Simulation summary

- InGaO3 (R-3, rhombohedral), +1.2% (0001) biaxial strain: DFT-PBEsol strain normal to the (0001) plane -1.038 %
- GaAl2N3 (P-3m1, trigonal), -1.2% (0001) biaxial strain: DFT-PBE strain normal to the (0001) plane 0.266 %
- HfCd2 (P63/mmc), +2% biaxial strain in the (0001) plane: DFT-PBEsol strain normal to the (0001) plane -1.527 %
- GaAlBAs3 (P3m1, trigonal), -0.8% (0001) biaxial strain: DFT-PBE strain normal to the (0001) plane 0.320 %
- hexagonal GdCu5, +1% (0001) biaxial strain: DFT-PBEsol strain normal to the (0001) plane -0.912 %
- In2GaAlO6 (P-6m2, hexagonal), -2.25% (0001) biaxial strain: DFT-PBEsol strain normal to the (0001) plane 1.990 %
- YSc3InN5 (R3m), +2.4% biaxial strain in the (0001) plane: DFT-PBEsol strain normal to the (0001) plane -1.247 %
- ilmenite AgBiO3, -2.4% (0001) biaxial strain: DFT-PBEsol strain normal to the (0001) plane 4.134 %
- W3Mo5N8 (P-3m1, trigonal), -3% (0001) biaxial strain: DFT-r2SCAN strain normal to the (0001) plane 1.657 %
- Si3CGe2 (P3m1, trigonal), -1.5% (0001) biaxial strain: DFT-PBEsol strain normal to the (0001) plane 0.694 %
- HfPtSe4 (P-3m1), -2.25% biaxial strain in the (0001) plane: rev-vdW-DF2 strain normal to the (0001) plane 2.147 %
- Ta2CN (P3m1), -1% biaxial strain in the (0001) plane: DFT-r2SCAN strain normal to the (0001) plane 0.913 %
- K2ClBr (R-3m, rhombohedral), -3% (0001) biaxial strain: DFT-PBEsol strain normal to the (0001) plane 3.181 %
- WSnSe4 (P-6m2), -2.4% biaxial strain in the (0001) plane: rev-vdW-DF2 strain normal to the (0001) plane 3.742 %
- Ta2Nb3N5 (P-6m2), -1.2% biaxial strain in the (0001) plane: DFT-PBEsol strain normal to the (0001) plane 0.470 %
- Ag2LiCl2Br (P3m1, trigonal), +3% (0001) biaxial strain: DFT-PBEsol strain normal to the (0001) plane -3.984 %